Computed values

Q: What does PBEsol ΔSCF on r2SCAN+rVV10 geometries give for a surface Si atom (bonded to 3 Si, and to C of the adsorbate; 0.5 Å below the adsorbate-free surface's top heavy atom) beside reacted CF3COOH (split into C2F3O2 (on Si) and H (on Si)) on bare Si(100), with buckled dimers (p(2×2)) (coverage 0.85 per nm²) (remark: other products may be lower)?
A: The Si 2p3/2 XPS peak position on a binding-energy scale zeroed at the adsorbate-free surface's vacuum level and calibrated with one measured line is 104.24 eV and the Si 2p3/2 binding energy shift relative to the substrate peak is -0.10 eV.